DFT results

interstitial O near the interface of orthorhombic Hf0.5Zr0.5O2(100) on amorphous SiO2, 0.4 Å into the orthorhombic Hf0.5Zr0.5O2 from interface 1, bonded to 1 Hf + 2 O at charge +2, bonded to 1 Hf + 1 Si + 1 Zr at charge -2 by hybrid DFT (HSE06) (remark: one site in one model; a metastable level; the defect moves or rebonds away from this site; this method missed its lab check) → transition level below conduction band of orthorhombic Hf0.5Zr0.5O2 (-1/-2) 4.01 eV, transition level above valence band of amorphous SiO2 (-1/-2) 2.12 eV, transition level below conduction band of amorphous SiO2 (-1/-2) 5.35 eV